{"compound": "gaseous Mg(acac)2(PH3)", "system": "acac: acetylacetonato", "method": "PBE0-D3(BJ)", "d(Mg-O), centre to ligand [Å]": 1.948, "d(Mg-P), centre to ligand [Å]": 3.264, "intrinsic atomic orbital partial charge on the central magnesium [e]": 1.65, "Bader partial charge on the Mg centre [e]": 1.77}